DFT results

Task: estimate the DFT-LDA result for NiW [Cmcm].
Answer: DOS near EF (about ±0.2 eV) 0.726 states/eV per atom

Q: What does WC give for ScPtSn [P63mc] (remark: doubtful)?
A: The DOS near EF (about ±0.2 eV) is 0.723 states/eV per atom.

Task: estimate the DFT (r2SCAN) result for Hg3K6O [C2/m] (at a pressure of 3 GPa).
Answer: DOS near EF (about ±0.2 eV) 0.498 states/eV per atom

Task: estimate the optB88-vdW result for MgRhZr2 [P4mm] (at a pressure of 6 GPa).
Answer: DOS near EF (about ±0.2 eV) 0.487 states/eV per atom and average Fermi velocity 4.106 10⁵ m/s